{"compound": "wurtzite AlN", "space_group": "P63mc", "system": "C on N's site next to Li on Al's site, charge 0, spin 1/2, about Cs symmetry, nucleus: N with 4 Al at 1.88 to 1.92 Å, 3.3 Å from the atom with the most spin, mean of 2 alike", "method": "PBEsol on HSE06 geometries", "remark": "this charge is never the stable one", "isotropic ¹⁴N hfcc [MHz]": 3.37, "nitrogen-14 anisotropic hyperfine parameter (A∥ − a)/2 [MHz]": 1.93, "net unpaired spin inside the atomic Voronoi polyhedron [electrons]": 0.036}